Calculated properties

The reaction SnH4(g) → SnH3* + H* (dissociative adsorption) at neighbouring atoms of two dimers in one row (bare Ge and bare Ge) on unpassivated, adsorbate-free Si(001) surface, 2×1 (2.36 nm² cell) was studied in RPBE//r2SCAN+rVV10 (remark: not checked against measurements), where its pre-reaction adsorption energy, negative when bound equals -0.01 eV.
The etch step (*O)2SiF2 + Cl2(g) → (*O)SiClF2 + *OCl (Cl2 breaking the Si-O back bond; once the site has reacted with 1 HF) on OH-functionalized amorphous SiO<sub>2</sub> at 4.1 OH/nm² (at the Si that starts bonded to F at 1.57, F at 1.58, O at 1.61 and O at 1.61 Å, whose 1.61 Å bond breaks, 1.45 nm² cell) was studied in r2SCAN+rVV10 (remark: not checked against measurements; one patch of a glass that a learned potential made; one site of one small amorphous model; the surface is metastable, as it has a lower form), where its initial-state adsorption energy E<sub>ad</sub> (negative for binding) equals -0.36 eV, its product energy minus the sum of the isolated reactant energies equals 0.95 eV and its reaction energy from separated reactants to product at the most favorable site found equals 0.69 eV.
Within HSE06-D3(BJ)//r2SCAN+rVV10, the reaction Si2H6(g) → Si2H5* + H* (dissociative adsorption) at the two atoms of one dimer (bare Ge and bare Ge) on biaxially strained (+1.5%) clean Ge(001)-(2×1) (2.64 nm² cell) (remark: not checked against measurements) is found to have a pre-reaction adsorption energy, negative when bound of -0.75 eV and a reaction energy with the separated reactants as the zero of energy, to the product of -1.95 eV.
Within rev-vdW-DF2//r2SCAN+rVV10, the etch step (*Si)2(*SiF)SiF + HF(g) → (*Si)(*SiF)SiF2 + *SiH (HF breaking the Si-Si back bond) on Si(100)-(2×1), with one F on each dimer atom (1.18 nm² cell) (remark: not checked against measurements) is found to have a binding energy of the reactant on the surface before reaction (negative if bound) of -0.34 eV and a reaction energy with the separated reactants as the zero of energy of -0.67 eV.
Within r2SCAN+rVV10, the reaction H2O(g) → OH* + H* (dissociative adsorption; OH goes to the Si atom and H to the C atom) at an atom of a step's edge and a top atom bonded to it (bare C and bare Si) on H-precovered 4H-SiC(0001) surface with bilayer steps, bare only where the reaction needs open sites (2.62 nm² cell) (remark: not checked against measurements) is found to have a pre-reaction adsorption energy, negative when bound of -1.31 eV and a reaction energy with the separated reactants as the zero of energy, to the product of -4.03 eV.
Within HSE06-D3(BJ)//r2SCAN+rVV10, the reaction Ru(chd)(CO)3 → Ru(chd)(CO)2* + CO (neutral ligand's displacement; chd = 1,3-cyclohexadiene) on β-Si3N4(0001) with 6.0 NH2 and 6.0 NH per nm² (1.50 nm² cell) (remark: not checked against measurements) is found to have a pre-reaction adsorption energy, negative when bound of -0.65 eV, a ΔE<sub>rxn</sub> from the separated reactants to the separated products of 0.34 eV, a reaction energy from separated reactants to separated products, best site found of 0.28 eV, a reaction energy ΔE, separated reactants → adsorbed products (before desorption) of 0.27 eV and an energy cost of desorbing the gaseous product from the surface of 0.08 eV.
Within r2SCAN+rVV10, the reaction O-H* + ZrCp(NMe2)3 → O-Zr(C5H5)(NMe2)2* + HNMe2 (first ligand exchange) on hydroxylated m-HfO<sub>2</sub>(001) (7.6 bridging OH nm⁻²) (1.06 nm² cell) (remark: not checked against measurements) is found to have a pre-reaction adsorption energy, negative when bound of -1.41 eV, a ΔE<sub>rxn</sub> from the separated reactants to the separated products of -1.99 eV, a reaction energy from separated reactants to separated products, best site found of -2.49 eV and a reaction energy ΔE, separated reactants → adsorbed products (before desorption) of -1.71 eV.
Within r2SCAN+rVV10, the reaction NH3(g) → NH2* + H* (dissociative adsorption; NH2 goes to the Ga atom and H to the N atom) at two bonded surface atoms (bare Ga and bare N) on Sc-substituted bare GaN(10-10) (single Sc, nearest same-type top-layer site not bonded to the reaction site) (1.32 nm² cell) (remark: not checked against measurements; the adsorbed state is at another site) is found to have a pre-reaction adsorption energy, negative when bound of -1.62 eV.
Within RPBE//r2SCAN+rVV10, the reaction GaH(g) + H* → GaH2* (insertion in a surface bond) at a surface Al atom on hydrogen-terminated AlN(0001) surface (H on three top atoms in four, 1.00 nm² cell) (remark: not checked against measurements) is found to have a pre-reaction adsorption energy, negative when bound of -2.11 eV and a reaction energy with the separated reactants as the zero of energy, to the product of -2.10 eV.